Simulation summary

clean Cu(111), ordered monolayer of the thiol C6H5F9S (R-SH → RS* + ½ H2, R = 1H,1H,2H,2H-perfluorohexyl), 3.64 molecules per nm², 2 per cell by rev-vdW-DF2 (remark: this kind of calculation missed its lab check; without the metal adatoms that real thiolates bind) → adlayer thickness from the outermost atom of the uncoated surface to that of the adsorbates, disregarding hydrogen 9.2 Å
adsorbate-free anatase TiO2(101), ordered monolayer of the thiol C11H22S (R-SH → RS* + H*, R = undec-10-enyl, H* on a surface anion), 3.45 molecules per nm², 2 per cell by rev-vdW-DF2 (remark: this kind of calculation missed its lab check; protons moved, so the layer isn't quite the equation's product) → adlayer thickness from the outermost atom of the uncoated surface to that of the adsorbates, disregarding hydrogen 10.2 Å
clean W(110), ordered monolayer of the sulfonic acid C10H5F17O3S (R-SO3H → RSO3* + ½ H2, R = 1H,1H,2H,2H-perfluorodecyl), 3.54 molecules per nm², 1 per cell by rev-vdW-DF2 (remark: this kind of calculation missed its lab check) → adlayer thickness from the outermost atom of the uncoated surface to that of the adsorbates, disregarding hydrogen 15.4 Å
clean (001) surface of monoclinic WO3, ordered monolayer of the thiol C11H24S (R-SH → RS* + H*, R = undecyl, H* on a surface anion), 3.69 molecules per nm², 2 per cell by rev-vdW-DF2 (remark: this kind of calculation missed its lab check; protons moved, so the layer isn't quite the equation's product) → adlayer thickness from the outermost atom of the uncoated surface to that of the adsorbates, disregarding hydrogen 9.5 Å
bare TiN(100), ordered monolayer of the thiol C11H24S (R-SH → RS* + ½ H2, R = undecyl), 4.48 molecules per nm², 2 per cell by rev-vdW-DF2 (remark: this kind of calculation missed its lab check) → adlayer thickness from the outermost atom of the uncoated surface to that of the adsorbates, disregarding hydrogen 12.9 Å
clean Co(0001), ordered monolayer of the amine C12H27N (R-NH2 → RNH2*, R = dodecyl), 5.44 molecules per nm², 2 per cell by rev-vdW-DF2 (remark: this kind of calculation missed its lab check) → adlayer thickness from the outermost atom of the uncoated surface to that of the adsorbates, disregarding hydrogen 16.4 Å
β-Si3N4(0001) (6.0 OH/nm², 6.0 NH/nm²), ordered monolayer of the silanetriol C12H12O3Si (O-H* + R-Si(OH)3 → O-Si(OH)2R* + H2O, R = biphenyl-4-yl), 4 molecules per nm², 2 per cell by rev-vdW-DF2 (remark: this kind of calculation missed its lab check; the silanes aren't cross-linked) → adlayer thickness from the outermost atom of the uncoated surface to that of the adsorbates, disregarding hydrogen 9.7 Å
clean Rh(111), ordered monolayer of the thiol C8H18S (R-SH → RS* + ½ H2, R = octyl), 4.6 molecules per nm², 2 per cell by rev-vdW-DF2 (remark: this kind of calculation missed its lab check) → adlayer thickness from the outermost atom of the uncoated surface to that of the adsorbates, disregarding hydrogen 10.1 Å